Computed values

crystal	space group	functional	single-crystal elastic constant C44 [GPa]
CdZn4S4Se	R3m	Stillinger-Weber (force field)	26.34